Computed values

## Pca2_1 Hf0.5Zr0.5O2 (111) slab in vacuum (3 cation layers), c as the polar axis, Hf and Zr alternating plane by plane, 4 O removed from each face of the 45 Å² slab cell with 2 F added for each one
LDA on r²SCAN+rVV10 geometries results
remark: not checked against measurements; it may have no barrier to the lower form; only metastable
vacuum level at the polarization's positive face minus that at its negative face: -0.62 eV